Computed values

crystal; space group; system; functional; remark; result
hexagonal Sb₂Te; P3̄m1; Mn_Sb center (site 3 of 3), 1 out of 24; PBEsol+DMFT; -; "highest long-lived on-site d-electron moment in the paramagnetic (PM) phase 3.959 μ_B; max. instantaneous d moment 4.039 μ_B"
W2MoVS8; Imm2; As substituting for S (site 3 of 4), 1 in 16; GFN1-xTB (tight binding); -; density of states within about 0.4 eV of the Fermi energy 0.610 states/eV per atom
L21 FeCo₂Ge; -; Mo_Fe center, 1 out of 8; DFT (PBEsol); -; "density of states within about 0.4 eV of the Fermi energy 1.044 states/eV per atom; spin polarisation in the vicinity of the Fermi level -59.88 %; total spin magnetic moment of the cell 42.58 μ_B; maximum local spin moment 2.797 μ_B"
Mg2ZrO4; C2/m; neutral Mg vacancy, 42-atom cell, from the pure elements; LAK; doubtful: it includes the strain energy of another functional's geometry; defect formation enthalpy ΔHf 8.96 eV
ScCr₂Te₄ (scandium chromium telluride); C2/m; (001) surface, 12.2 Å thick film; DFT (PBEsol); -; workfunction 4.96 eV
CoO; P63mc; (11-20) surface, 8.6 Å film; r2SCAN meta-GGA; not the ground state; maximum local spin moment 2.624 μ_B
TiCu₅ intermetallic; F4̄3m; -; LDA (VWN); -; calculated bandgap 0.00 eV
ordered Zr₀.₅Ti₀.₅Si₂; Pmma; -; DFT (PBEsol); -; heat of formation -0.71 eV atom⁻¹
RhNiSi4; R-3m; (11-20) surface, 5.8 Å film; DFT (PBEsol); -; calculated bandgap 0.00 eV
ordered In₀.₈₇₅Ga₀.₁₂₅Te₀.₂₅Se₀.₇₅; Pm; v_In[0] center (site 2 of 7), 32-atom host supercell, chemical potentials taken from the elemental phases; MACE-MPA-0+D3(BJ) (machine-learned potential); -; defect formation enthalpy ΔHf 1.92 eV
SrHfPt intermetallic; P4/nmm; (100) surface, 11.7 Å thick film; DFT (PBEsol); -; density of states within about 0.2 eV of the Fermi energy 1.214 states/eV per atom
Mg4RhAu2Ag; R-3m; Ca substituting for Mg (next to 3 Ag, 4 Au, 6 Mg and 1 Rh), 1 in 16; r2SCAN+SOC; -; density of states within about 0.4 eV of the Fermi energy 0.333 states/eV per atom